We ran r2SCAN+rVV10 on a nanosheet of Hf₂Zr₃S₇Se₃ (Cm) (thickness 1 layer) (remark: doubtful) and found that its effective mass of electrons is 0.49 m_e.
When 6H-perovskite Ba₃CaRu₂O₉ is calculated with WC (remark: not the ground state; doubtful: it includes the strain energy of another functional's geometry), the ΔEf is -2.3 eV per atom.
We ran HSE06 on HfTi₂C (100) (Cmmm) (film 9.2 angstroms in thickness) and found that its work function φ is 4.0 eV.
We ran HSE06 on ErSnGe (Cmcm) and found that its net magnetic moment μ is 1.0 μB/atom.
We ran LDA on a (101̄1)-oriented slab of MgPd₆Ga₈ (around 12 Å in thickness, indices relative to the ordered structure's axes, outermost Ga exchanged for In) and found that its average DOS within approximately ±0.2 eV of the Fermi level is 0.304 states/eV per atom.
When Cd₂OTe (I4̄2d) is calculated with N12-SX, the theoretical smallest direct gap is 0.659 eV.
When a neutral Ge-on-Al antisite in Co6AlGe (P4/mmm) (32-atom cell) is calculated with PBEsol, the average displacement of first-nearest-neighbor atoms away from the defect site is -0.034 Å and the displacement d_max of the most displaced host atom is 0.053 Å.
When LaPdAg₂In₄ (R3̄m) is calculated with PBEsol, the cell volume per atom is 22 Å3/atom.
We ran HSE06 on gold replacing mercury (Au_{Hg}) (site 2 of 2) in BeHg₃Te₄ (Amm2) (site fraction 1/12) and found that its substitution energy is 0.8 eV.
When NbAu₅ (P2/m) is calculated with HSE06, the theoretical band gap Eg is 0.0 eV.
When RhPdZnAl (110) (P4mm) (film 4.3 angstroms in thickness) is calculated with r2SCAN, the theoretical band gap Eg is 0.0 eV.
When the (101̄0) face of strontium nickelate (SrNiO₃) (P6₃mc) (film 4.6 angstroms in thickness) is calculated with PBEsol, the ionization energy is 3.8 eV.